r2SCAN gives In$_{3}$AgSb$_{2}$Te$_{2}$ (P$\bar{4}$m2) ((001) biaxial strain, ε = +2%) (remark: without LO-TO splitting) a top optical phonon of 174 cm⁻¹. r2SCAN predicts that InFrO$_{2}$ (I$\bar{4}$2d) (+2% [100] uniaxial strain) has a lowest optical phonon at the zone centre (negative if imaginary) of 58.17 cm⁻¹, a mean electronic relative permittivity of 3.737 and a long-wavelength refractive index (mean over directions) of 1.933. r2SCAN+D3(BJ) predicts that SnBr2I2 (C2/c) (at 1.5 GPa) (remark: without LO-TO splitting) has a top optical phonon of 265 cm⁻¹. r2SCAN predicts that HfRu2Ge (P4/mmm) has a lowest optical phonon at the zone centre (negative if imaginary) of 106.6 cm⁻¹, a mean linear thermal expansion coefficient at 300 K of 7.914 10⁻⁶/K and a mean Grüneisen parameter at 300 K of 2.094.